Calculated properties

formula & case & theory & remark & height along the surface normal, measured from the adsorbate-free slab's topmost heavy atom [Å] \\
\hline
Ir(111), with a quarter layer of O in fcc hollows (2×2) & Cl atom (in Cl5W; bonded to W; Cl-W 2.32 Å) of reacted WCl6 (split into Cl5W (on Ir and O) and Cl (on Ir)), coverage 0.98 per nm² & r²SCAN+rVV10 & other products may be lower & 3.9 \\
bare α-Al2O3(0001) & Cl atom (bonded to Hf, and to Al of the surface; Cl-Hf 2.56 Å, Cl-surface Al 2.29 Å) of intact adsorbed HfCl4, coverage 0.73 per nm² & r²SCAN+rVV10 & at best metastable, as a reacted form is lower & 2.6 \\
CH$_3$-terminated amorphous SiO$_2$ (4.1 Si-CH$_3$ nm⁻²) & C atom (in a molecule with no bond to the surface; bonded to N and 2 C; C-N 1.36 Å, C-C 1.39 to 1.41 Å) of intact adsorbed benzotriazole, coverage 0.69 × 10¹⁴ cm⁻² & r²SCAN+rVV10 & one small patch, and a learned potential made the glass & -1.6 \\
Si(100)-p(2×2) (clean, buckled dimers) & F atom (bonded to Si of the surface; F-surface Si 1.60 Å) of reacted NF3 (split into N (on Si) and 3 × F (on Si)), coverage 0.85 × 10¹⁴ cm⁻² & r²SCAN+rVV10 & other products may be lower & 1.1 \\